Calculated properties

C$_{16}$H$_{22}$Fe$_3$N$_2$O$_{20}$P$_4$ (space group P$\bar{1}$, triclinic) was studied in r2SCAN+rVV10, where its 2p-projected electron count per N site in the occupied bands equals 2.6, its E$_F$-referenced center of mass of the occupied N 2p partial DOS equals -8.55 eV, its 1s-projected electron count per H site in the occupied bands equals 0.5, its E$_F$-referenced center of mass of the occupied H 1s partial DOS equals -8.72 eV, its 3d-projected electron count per Fe site in the occupied bands equals 6.2 and its E$_F$-referenced center of mass of the occupied Fe 3d partial DOS equals -3.55 eV.
Within r2SCAN+SOC, C$_{18}$H$_{12}$Lu$_2$O$_{14}$ (space group P$\bar{1}$, triclinic) is found to have a valence-band spin-splitting energy of 0.00 meV, a spin-splitting parameter α of the valence band of 0.00 eV Å, a spin-splitting energy ΔE (CB) of 0.00 meV and a linear spin-splitting coefficient of the conduction band of 0.00 eV Å.
Within r²SCAN, LaCuAu11 (space group C2/m) is found to have a theoretical VBM–CBM gap of 0.00 eV.
Within r²SCAN, EuCuOSe (space group P4/nmm) is found to have a hyperbolic spectral bandwidth Δ(ħω) of 0.04 eV and a mean imaginary dielectric constant ε₂ due to interband transitions at wavelengths of 800 to 2500 nm of 4.4.